First-principles data

| Formula | Space group | System | Theory | Remark | Surface energy [J/m²] |
|---|---|---|---|---|---|
| MgYPd4Sn2 | No. 166 | (10-10) surface plane, 4.0-Å-thick slab | optPBE-vdW | doubtful: it includes the strain energy of another functional's geometry | 1.15 |
| MnGe2 | No. 140 | (100) surface plane, 11.7-Å-thick slab | optB86b-vdW | doubtful: it includes the strain energy of another functional's geometry | 1.97 |
| SrGa2Si2 | No. 164 | (11-20) surface plane, 8.4-Å-thick slab | LDA | doubtful: it includes the strain energy of another functional's geometry | 0.85 |
| YPo | Fm-3m | (001) surface, 12.5 Å film | PBEsol | - | 0.12 |
| SrNiO3 | No. 62 | (001) surface plane, 5.3-Å-thick slab | MACE-MPA-0 (machine-learned potential) | doubtful | 1.05 |
| RuIrCuAl | No. 99 | (110) surface plane, 6.1-Å-thick slab | HSE06 | doubtful: it includes the strain energy of another functional's geometry | 2.28 |
| Zr5CN4 | Immm | (010) surface, 6.9 Å film | HSE06 | doubtful: it includes the strain energy of another functional's geometry | 1.55 |
| CdZn4Se2Te3 | No. 8 | (010) surface plane, 6.3-Å-thick slab | vdW-DF2 | doubtful: it includes the strain energy of another functional's geometry | 0.31 |
| Co3AgCu3 | No. 160 | (11-20) surface plane, 5.1-Å-thick slab | LDA | doubtful: it includes the strain energy of another functional's geometry | 2.45 |
| Ti5ZnGa2 | I4/mmm | (100) surface, 6.0 Å film | HISS | doubtful: it includes the strain energy of another functional's geometry | 1.87 |
| PtCuAl3 | No. 156 | (11-20) surface plane, 4.2-Å-thick slab | PET-OMAD-S (machine-learned potential) | - | 1.34 |
| MgLa2O4 | Cmce | (110) surface, 5.0 Å film | LDA | doubtful: it includes the strain energy of another functional's geometry | 1.27 |